Calculated properties

Within G0W0 from r²SCAN, CaSnO3 (Pnma) (start: r²SCAN) is found to have a minimum direct gap from r²SCAN-based G₀W₀ of 4.88 eV and a minimum direct gap minus fundamental gap from G0W0 on top of r2SCAN of 0.11 eV. In1 Na1 O2 (R-3m) was studied in G0W0 from r²SCAN, where its minimum direct gap from r²SCAN-based G₀W₀ equals 4.32 eV and its minimum direct gap minus fundamental gap from G0W0 on top of r2SCAN equals 0.08 eV. Measurements on In1 Na1 O2 (R-3m) find a band gap of 3.9 eV (powder). Dion–Jacobson perovskite RbSr2Nb3O10 was studied in G0W0 from r²SCAN, where its minimum direct gap from r²SCAN-based G₀W₀ equals 3.89 eV and its minimum direct gap minus fundamental gap from G0W0 on top of r2SCAN equals 0.50 eV. LiBaP3O9·3H2O (P-1) (start: r²SCAN) was studied in G0W0 from r²SCAN, where its minimum direct gap from r²SCAN-based G₀W₀ equals 9.27 eV and its minimum direct gap minus fundamental gap from G0W0 on top of r2SCAN equals 0.02 eV. KCdGeAs2 (P-1) (start: r²SCAN) was studied in G0W0 from r²SCAN, where its minimum direct gap from r²SCAN-based G₀W₀ equals 1.58 eV and its minimum direct gap minus fundamental gap from G0W0 on top of r2SCAN equals 0.11 eV. Within G0W0 from r²SCAN, K2Ca3I8 (C2/m) is found to have a minimum direct gap from r²SCAN-based G₀W₀ of 6.49 eV and a minimum direct gap minus fundamental gap from G0W0 on top of r2SCAN of 0.04 eV. RbErS2 (R-3m) was studied in G0W0 from r²SCAN (remark: 4f levels left out), where its minimum direct gap from r²SCAN-based G₀W₀ equals 4.86 eV and its minimum direct gap minus fundamental gap from G0W0 on top of r2SCAN equals 0.77 eV. Within G0W0 from r²SCAN, In2 O3 (Ima2) is found to have a minimum direct gap from r²SCAN-based G₀W₀ of 2.07 eV and a minimum direct gap minus fundamental gap from G0W0 on top of r2SCAN of 0.08 eV. In experiments on In2 O3 (bixbyite, Ia-3), the band gap is 2.9 eV.